First-principles data

Within PBEsol, a Pb5Sb(10-10) slab (R32) (thickness t = 3.4 Å) is found to have a work function of 3.98 eV.
a Heusler VCo2Sn(110) slab (thickness t = 4.3 Å) was studied in PBE, where its work function equals 4.54 eV.
A (110)-oriented slab of ScAg (thickness ~12 Å, Mg replacing the outermost Sc atoms) was studied in PBE, where its work function equals 3.75 eV.
Within PBE, a sheet of C (R-3m) (3 layers) is found to have a work function of 4.52 eV. When C (graphene) is measured, the work function is 4.5 eV (monolayer, undoped).
Within r2SCAN+rVV10, a TiIrSi2(001) slab (P21/m) (thickness t = 6.0 Å) is found to have a work function of 5.02 eV.
Within PBEsol, a CeFeCoGe2(100) slab (I-4m2) (thickness t = 8.0 Å) (remark: doubtful) is found to have a work function of 3.87 eV.
a L10 NiZn(110) slab (thickness t = 9.6 Å) was studied in PBE, where its work function equals 4.44 eV.
An atomically thin sheet of NbSSe (R3m) (1-layer) was studied in LDA (remark: doubtful), where its work function equals 5.87 eV.